Computed values

Compound	Case	Theory	Remark	O 1s BE (vs. E_vac of the adsorbate-free surface, one-point calibration to experiment) [eV]	Oxygen 1s core-electron binding energy shift (ΔCEBE) from the same level in the substrate [eV]
SiO2 (amorphous, Si-CH3 coverage 4.1 nm⁻²)	surface O atom (bonded to 2 Si; 2.8 Å below the adsorbate-free surface's top heavy atom) beside reacted ClF3 (split into ClF (with no bond to the surface), CH3F (with CH3 from the slab, with no bond to the surface) and F (on Si)), areal coverage of 0.69 per square nanometer	HSE06 ΔSCF on r2SCAN+rVV10 geometries	its lab check passed, but had no case like this; one small patch, and a learned potential made the glass; other products may be lower	537.35	0.07
hydroxylated α-Al2O3(0001), with 15.3 bridging OH per nm²	surface O atom (bonded to H and 2 Al, and to Al of the adsorbate; 0.1 Å above the adsorbate-free surface's top heavy atom; one of 2 alike) beside the adsorbed product of the step O-H* + AlCl3 → O-AlCl2* + HCl, coverage 0.73 per nm²	HSE06 ΔSCF on r2SCAN+rVV10 geometries	its lab check passed, but had no case like this; the product may have lower forms	536.52	2.37
hydroxylated β-Ga2O3(010), with 5.8 terminal OH and 5.8 bridging OH per nm²	O atom (in ClMoO2; bonded to Mo) of the adsorbed product of the step O-H* + MoO2Cl2 → O-MoO2Cl* + HCl, coverage 0.73 per nm²	PBEsol ΔSCF on r2SCAN+rVV10 geometries	its lab check passed, but had no case like this; the product may have lower forms	536.13	0.36
amorphous HfO2 surface with OH at an areal density of 6.7 nm⁻²	surface O atom (bonded to H and Hf, and to Hf of the adsorbate; level with the adsorbate-free surface's top heavy atom; one of 2 alike) beside intact adsorbed HfI4, areal coverage of 0.84 per square nanometer	PBEsol ΔSCF on r2SCAN+rVV10 geometries	its lab check passed, but had no case like this; one small patch, and a learned potential made the glass	536.41	1.89